r²SCAN predicts that H(N) (site 6 of 6) in HfZr4NbN6 in P3m1, #156 (1/18 substitution) has a substitution energy of 1.9 eV. SevenNet-0 (machine-learned potential) gives C(B) in BaIr2B2 in I4/mmm, #139 (1/10 substitution) a substitution energy of 1.4 eV.